Simulation summary

crystal & symmetry & system & theory & result \\
\hline
LiGaGeSe$_4$ & I$\bar{4}$ & - & HSE & calculated band gap 2.81 eV \\
Na2RaAs2 & I4/mmm & - & HSE06 with spin-orbit coupling & excess of the least direct gap over the band gap by HSE06 with spin-orbit coupling 0.12 eV; narrowing of HSE06's band gap by spin-orbit coupling 0.01 eV \\
CsKZrF$_6$ & P3m1 & - & HSE & calculated least direct gap 9.17 eV \\
Ac$_2$CuTcO$_6$ & P2$_1$/c & - & r²SCAN+rVV10 & net magnetic moment 0.00 μB/atom \\
CeThN$_2$ & I4$_1$/amd & non-spin-polarized & r²SCAN & volume 16.7 Å³/atom \\
CsLiF$_2$ & Fd$\bar{3}$m & - & HSE & calculated band gap 7.80 eV \\
MnNb3N4 & Pm-3m & - & r²SCAN & volume 10.5 Å³/atom \\
CdC6I2 & R-3m & - & r²SCAN+rVV10 & density 4.38 g/cm³; energy above competing phases 11 meV/atom; cohesive energy 5.84 eV/atom; states at Fermi level 0.00 per eV per atom \\